We ran SevenNet-l3i5+D3(BJ) (machine-learned potential) on the (110) surface of Na3Bi (Fm-3m) (16.1 Å film) and found that its surface energy is 0.40 J/m2.